First-principles data

| Formula | Symmetry | Theory | Result |
|---|---|---|---|
| BiY4Te7(111) surface | P-4m2, #115 | r2SCAN+rVV10 | surface energy γ 0.5 J m-2 |
| potassium ditungstate | P21/c, #14 | DFT-r2SCAN | theoretical VBM–CBM gap 2.9 eV |
| Cd3Se2S | Cmc21, #36 | r2SCAN+rVV10 | net magnetization 0.0 μ_B/atom |
| Zr2Se3 | R-3, #148 | DFT-r2SCAN | cell volume per atom 24 A^3/atom |
| VTl2F4 | I4/mmm, #139 | DFT-HSE06 | theoretical VBM–CBM gap 1.5 eV |
| Ba3Hf2O7 | I4/mmm | BSE on r2SCAN | O K-edge linear dichroism 1.23 Mb; E_CBM − E_peak for the first O K-edge XANES peak (BSE) 0.0 eV |
| CrSr2O3Cl | P4/nmm, #129 | r2SCAN+U | K0 76 GPa |
| ZrSc2N3 | Immm, #71 | DFT-r2SCAN | London magnetic penetration depth of the defect-free crystal (r2SCAN plus any SOC correction) 41 nm; ξ0 (clean limit, r2SCAN + any SOC correction) 3729 nm; product λ⟨ω²⟩ of EPC constant and mean square phonon frequency in r2SCAN, with any SOC correction 891 meV²; logarithmic average phonon frequency ω_log in r2SCAN, including any spin-orbit correction 44.9 meV; Jd (clean limit) 1.63 MA/cm² |